Formula, Symmetry, Theory, Result, measured
rhombohedral bismuth(III) selenide, R-3m, r²SCAN+rVV10, density 7.46 g/cm³; energy above competing phases -73 meV/atom; cohesive energy 3.06 eV/atom, "density = 7500 kg/m³, cohesive energy = 2.62 eV per atom (heats of formation)"
La3NbO4Br6, P6_3/m, r²SCAN+rVV10, density 5.53 g/cm³; energy above competing phases -8 meV/atom; cohesive energy 5.65 eV/atom, -
Ag3Sn2Ge3P6, I-43m, r2SCAN, density 5.47 g/cm³; energy above competing phases -12 meV/atom; cohesive energy 3.43 eV/atom, -
Th(SeO3)2 (thorium selenite), P2_1/c, r2SCAN, density 5.77 g/cm³; energy above competing phases -81 meV/atom; cohesive energy 5.09 eV/atom, -
LiLaSb, P-6m2, r²SCAN+rVV10, density 5.68 g/cm³; energy above competing phases -10 meV/atom; cohesive energy 3.97 eV/atom; states at Fermi level 0.19 per eV per atom, -
CrWO4, C2/m, r2SCAN, density 7.95 g/cm³; energy above competing phases -23 meV/atom; cohesive energy 6.15 eV/atom, -
B4 magnesium selenide, -, r²SCAN+rVV10, density 3.29 g/cm³; cohesive energy 3.71 eV/atom, "MgSe (phase not stated): density = 4.21 g/cm³, cohesive energy = 662 kJ/mol, or 3.43 eV per atom (heats of formation)"
Cs2Zr(BO3)2, R-3m, r2SCAN, density 4.49 g/cm³; energy above competing phases -5 meV/atom; cohesive energy 6.11 eV/atom, -
Pt4Cu3Sn, I4/mmm, r2SCAN, density 15.57 g/cm³; energy above competing phases 20 meV/atom; cohesive energy 4.99 eV/atom; states at Fermi level 0.34 per eV per atom, -
In31GaN32, Pm-3m, r²SCANh, density 8.55 g/cm³; energy above competing phases 191 meV/atom, -
Mg2CdZn2Se5, I-4m2, r²SCAN+rVV10, density 4.56 g/cm³; energy above competing phases 24 meV/atom; cohesive energy 3.23 eV/atom, -
KNa2CuO2, I4mm, r²SCAN+rVV10, density 3.03 g/cm³; energy above competing phases 6 meV/atom; cohesive energy 3.42 eV/atom, -
La5Cu6, Cmmm, r2SCAN, density 6.80 g/cm³; energy above competing phases 17 meV/atom; cohesive energy 4.07 eV/atom; states at Fermi level 0.73 per eV per atom, -
Cs24SrPr7O24, Cm, r²SCAN0, density 4.87 g/cm³; energy above competing phases 88 meV/atom, -
Ag2MgGeSe2S2, C2, r2SCAN, density 4.62 g/cm³; energy above competing phases 58 meV/atom; cohesive energy 3.37 eV/atom, -
LaCoO3 (lanthanum cobalt oxide), Pnma, r2SCAN, density 7.40 g/cm³, "LaCoO3 (R-3c): density = 7280 kg/m³ (298 K, from lattice constants)"
MgZnS2, I-42d, r2SCAN, density 3.03 g/cm³; energy above competing phases 25 meV/atom; cohesive energy 3.57 eV/atom, -
CsDyS2, P63/mmc, r²SCAN+rVV10, density 5.25 g/cm³; energy above competing phases -153 meV/atom, -
Sr2Cu2ZrS5, C2/m, r2SCAN, density 4.45 g/cm³; energy above competing phases -40 meV/atom; cohesive energy 4.82 eV/atom, -
La3Au3Sb4, I-43d, r²SCAN+rVV10, density 9.44 g/cm³; energy above competing phases -71 meV/atom; cohesive energy 4.58 eV/atom, -
Pr2Ni2In, P4/mbm, r2SCAN, density 7.76 g/cm³; energy above competing phases 25 meV/atom; states at Fermi level 0.65 per eV per atom, -
Na2Si2H, C2/c, r2SCAN, density 1.80 g/cm³; cohesive energy 2.84 eV/atom, -
TcAg8Ge7Si8P24, Cm, r2SCAN, density 4.21 g/cm³; energy above competing phases 64 meV/atom; cohesive energy 3.73 eV/atom; states at Fermi level 0.12 per eV per atom, -
AlB2-type tantalum diboride, -, PBEsol, density 12.42 g/cm³; energy above competing phases 33 meV/atom; states at Fermi level 0.32 per eV per atom, density = 12.6 g/cm³ (298 K)
Hf7VO16, P1, r²SCAN0, density 9.57 g/cm³; energy above competing phases 29 meV/atom, -
KNaTe, Pnma, r²SCAN+rVV10, density 3.16 g/cm³; energy above competing phases -53 meV/atom; cohesive energy 2.73 eV/atom, -
FeAs (iron arsenide), P6_3/mmc, r2SCAN, density 7.20 g/cm³; energy above competing phases 49 meV/atom; cohesive energy 3.82 eV/atom; states at Fermi level 0.51 per eV per atom, FeAs (Pnma): density = 7.83 g/cm³ (298 K)
ScGa(BO3)2, R-3, r²SCAN+rVV10, density 4.19 g/cm³; energy above competing phases 4 meV/atom; cohesive energy 6.56 eV/atom, -
CdZn3Se4, I-42m, r2SCAN, density 5.38 g/cm³; energy above competing phases 8 meV/atom; cohesive energy 2.77 eV/atom, -
Ta2BeB, P21/m, r2SCAN, density 13.21 g/cm³; energy above competing phases -47 meV/atom; cohesive energy 7.07 eV/atom; states at Fermi level 0.34 per eV per atom, -
Fe13Co3, P4/mmm, r2SCAN, density 8.16 g/cm³; energy above competing phases 6 meV/atom; cohesive energy 4.77 eV/atom; states at Fermi level 0.45 per eV per atom, -
CdZn4O5, Cmc2_1, r2SCAN, density 5.98 g/cm³; cohesive energy 3.63 eV/atom, -